Simulation summary

- ScGaAl2N4 in Cm: r²SCAN transverse wave speed cT in a polycrystalline solid 4.638 km s⁻¹, Debye temperature from elastic constants 680.2 K
- BaBO3 in P1: r²SCAN V/N 15.7 Å³/atom
- B₅N₄P in I-4m2: GGA-PBEsol (remark: without LO-TO splitting) highest phonon wavenumber at q = 0 (without LO–TO splitting) 1154 cm⁻¹
- LuH₂I in R-3m: rVV10 V/N 17.0 Å³/atom